First-principles data

## Ta₂OsRu in C2
rMS-RPBEl results
remark: doubtful: it includes the strain energy of another functional's geometry
ΔH_mix relative to TaRu (Imma) and TaOs (Imma): -4.851 meV atom⁻¹